Crystal  Space group  System  Theory  Remark  Result
Hf2Ti7  Amm2  +1% uniaxial strain along [100]  PET-OMat-S (machine-learned potential)  -  ΔE vs. the undeformed cell 1.200 meV atom⁻¹; σ_uniaxial (tensile > 0) 2.071 GPa
PNbS4  I-4  +2% (001) biaxial strain  r²SCAN  -  ΔE vs. the undeformed cell 0.752 meV atom⁻¹; average in-plane stress (σ_xx + σ_yy)/2 (tensile > 0) 0.233 GPa
BO2N  -  two-dimensional (2D) nanosheet, in-plane uniaxial ε = -0.5%, ⊥ shortest lattice translation  SevenNet-0 (machine-learned potential)  -  ΔE vs. the undeformed cell 0.151 meV atom⁻¹; uniaxial stress (tension positive) -0.542 N/m
RuNi3Si4  Pm  -0.5% biaxial strain in the (001) plane  GFN1-xTB (tight binding)  doubtful: it relaxed to a cell whose proportions differ from the given one's by over 8%  ΔE vs. the undeformed cell 0.258 meV atom⁻¹; average in-plane stress (σ_xx + σ_yy)/2 (tensile > 0) -0.764 GPa
CuPt-ordered InGaSb2  -  -1% (0001) biaxial strain  PET-OMat-S (machine-learned potential)  -  ΔE vs. the undeformed cell 1.762 meV atom⁻¹; average in-plane stress (σ_xx + σ_yy)/2 (tensile > 0) -0.869 GPa
Pt7Ni  P2/m  -2% (001) biaxial strain  MEAM (force field)  -  ΔE vs. the undeformed cell 14.08 meV atom⁻¹; average in-plane stress (σ_xx + σ_yy)/2 (tensile > 0) -8.071 GPa
Mo7RuN8  P-3m1  -0.5% (0001) biaxial strain  PET-OMAD-S (machine-learned potential)  -  ΔE vs. the undeformed cell 0.886 meV atom⁻¹; average in-plane stress (σ_xx + σ_yy)/2 (tensile > 0) -2.913 GPa
In3Ga2As2Sb3  Cm  -1.5% uniaxial strain along [100]  GGA-PBEsol  -  ΔE vs. the undeformed cell 1.741 meV atom⁻¹; σ_uniaxial (tensile > 0) -1.228 GPa
WMo7N8  P3m1  -4.5% (0001) biaxial strain  PET-OMAD-S (machine-learned potential)  -  ΔE vs. the undeformed cell 76.31 meV atom⁻¹; average in-plane stress (σ_xx + σ_yy)/2 (tensile > 0) -31.08 GPa
Ag2HgSiO4  Pc  uniaxial strain ∥ [010]: +1.6%  GGA-PBEsol  -  ΔE vs. the undeformed cell 0.626 meV atom⁻¹; σ_uniaxial (tensile > 0) 0.913 GPa
GeSi3  P3m1  +3% biaxial (0001) strain at constant perpendicular cell length  GGA-PBE  -  ΔE vs. the undeformed cell 23.66 meV atom⁻¹; average in-plane stress (σ_xx + σ_yy)/2 (tensile > 0) 5.566 GPa
GeSiCSn  R3m  -1% biaxial strain in the (0001) plane  PET-OMat-S (machine-learned potential)  -  ΔE vs. the undeformed cell 2.496 meV atom⁻¹; average in-plane stress (σ_xx + σ_yy)/2 (tensile > 0) -2.132 GPa
SnGe4Si  Imm2  +2% biaxial (001) strain at constant perpendicular cell length  GFN1-xTB (tight binding)  -  ΔE vs. the undeformed cell 9.286 meV atom⁻¹; average in-plane stress (σ_xx + σ_yy)/2 (tensile > 0) 2.810 GPa
HfZrTi2O8  I-4  +1.5% biaxial strain in the (001) plane, other dimensions held  GGA-PBE  -  ΔE vs. the undeformed cell 7.364 meV atom⁻¹; average in-plane stress (σ_xx + σ_yy)/2 (tensile > 0) 7.461 GPa
ScTiCu2  P4/mmm  -1.2% (001) biaxial strain  MACE-MPA-0 (machine-learned potential)  -  ΔE vs. the undeformed cell 1.825 meV atom⁻¹; average in-plane stress (σ_xx + σ_yy)/2 (tensile > 0) -1.486 GPa
SiGe7  P3m1  uniaxial strain ∥ [0001]: -3%  GGA-PBEsol  doubtful  ΔE vs. the undeformed cell 9.010 meV atom⁻¹